DFT results

[r²SCAN] InGaZnO4 quenched into the amorphous state at 3 K ps⁻¹, O atom (bonded to 1 Ga and 2 Zn; 3.61 Å from the defect) at an O vacancy (charge 0; the missing O was bonded to 3 In and 1 Zn; nearest metals In at 1.4 Å, In at 2.0 Å, In at 2.7 Å, Zn at 2.7 Å and Ga at 3.1 Å) (remark: not checked against measurements; a learned potential made the glass; it may ionize in a larger cell; with the core hole its sign may differ): O 1s BE shift (initial state only) vs. mean O BE of the defect-free film = -0.23 eV, O 1s binding energy shift in the initial-state approximation, relative to the same atom without the defect = 0.06 eV